Computed values

With r2SCAN+rVV10, we obtain for the etch step *InF3 + *O + HF(g) + H2O(g) → *InF3-F + *O-H + H2O(g) (HF splitting its H-F bond over InF3 and O, with H2O as the proton's relay) on bixbyite In2O3(111) with a fluorinated surface holding 10.1 F per nm² (at a site with one In that starts bonded to O at 2.09, O at 2.17, O at 2.29, F at 2.11, F at 2.16 and F at 2.24 Å, 1.78 nm² cell) (remark: a surface atom is also pulled from its site; the surface has many forms, and lower ones may exist) a ΔZPE of reaction (isolated reactants to isolated products) of 0.11 eV.
Calculations on the reaction Al-O + H2 → Al-H + H-O of one molecule with one Al-O bond in vitreous Zr2Al2O7 (for one 2.08 Å bond taken as typical, with O (coordinated to 2 Al and 2 Zr, at 91°, 94° and 109° to the bond) displaced from the attacked Al (5-fold coordinated by O)) with r2SCAN+rVV10 (remark: a learned potential made the glass; other bonds change too) yield a ΔZPE of reaction (vs. free molecule + bare glass) of 0.28 eV.
Calculations on the ligand transfer F* + Sn(acac)2 → acac* + SnF(acac), which hands acac to the added Zn atom (originally bonded to 5 F) on ZnF2(110) with one added ZnF2 unit (1.65 nm² cell) with r2SCAN+rVV10 yield a ΔZPE of reaction (separated reactants → separated products) of 0.00 eV.
Calculations on the etch step SF4(g) → F (on 1 Mg) + SF3 (on 2 Mg and 1 O), with the surface's Mg-O parted (SF4 breaking its S-F bond) on clean (100) facet of MgO (periodic slab with a lateral area of 1.41 nm²) with r2SCAN+rVV10 yield a zero-point term in the energy of reaction, referenced to the separated reactants of 0.02 eV.
Calculations on the reaction Ca-O + H2 → Ca-H + H-O of one molecule with one Ca-O bond in amorphous CaMgSi2O6 (at one 2.47 Å bond picked as typical, with the attacked Ca bonded to 5 O, and the leaving O to 1 Si, 2 Mg and 1 Ca at angles of 92°, 97° and 117° to the bond) with r2SCAN+rVV10 (remark: a learned potential made the glass; other bonds change too; includes a lasting rearrangement of the glass) yield a ΔZPE of reaction (vs. free molecule + bare glass) of 0.20 eV.
With r2SCAN+rVV10, we obtain for the etch step *Al + *OH + HCl(g) → *Al-Cl + H2O(g) (HCl turning OH into H2O) on AlN(0001) surface with three quarters of its outermost Al atoms capped by OH and the remainder by H2O (periodic slab with a lateral area of 1.00 nm²) (remark: other bonds change too; the polar slab has an unscreened field; the surface is metastable, as it has a lower form) a ΔZPE of reaction (isolated reactants to isolated products) of 0.04 eV.
With r2SCAN+rVV10, we obtain for the etch step *TiF2 + HF(g) → *TiF2-F + H (on 1 F) (HF splitting its H-F bond; once the site has reacted with 2 HF) on bare anatase TiO2(001) (1.28 nm² cell) (remark: other bonds change too; the product isn't quite the equation's; the surface is metastable, as it has a lower form) a zero-point correction to ΔEr, infinitely separated reactants to product of 0.07 eV.
With r2SCAN+rVV10, we obtain for the reaction Al-O + H2 → Al-H + H-O of one molecule with one Al-O bond in amorphous Al3O3N (at one 1.79 Å bond picked as typical, with the attacked Al bonded to 2 O and 2 N, and the leaving O to 3 Al at angles of 119° and 139° to the bond) (remark: a learned potential made the glass; other bonds change too; the attacked bond doesn't fully break) a ΔZPE of reaction (vs. free molecule + bare glass) of 0.28 eV.
Calculations on the ligand transfer F* + TiCl4 → Cl* + TiFCl3, which hands Cl to a top Al atom (originally bonded to 3 O and 3 F; already with 2 Cl in place of as many F) on fluorinated α-Al2O3(0001), with 15.3 F per nm² (1.37 nm² cell) with r2SCAN+rVV10 (remark: a surface atom is also pulled from its site; the product has a lower form) yield a ΔZPE of reaction (separated reactants → separated products) of -0.06 eV.
Calculations on the reaction H2Se(g) → SeH* + H* (dissociative adsorption; SeH goes to the Si adatom and H to the Si rest atom) at an adatom and the nearest rest atom (bare Si and bare Si) on clean Si(111) 2×2 surface with Si adatoms (1.54 nm² slab cell) with r2SCAN+rVV10 yield a change in the product's energy relative to the separated reactants on including ZPE of 0.09 eV.